Computed values

* SnPbSe2 (P4/mmm): AM05 energy of mixing ΔE_mix (reference states: PbSe and SnSe, both in space group Fm-3m) 7.742 meV atom⁻¹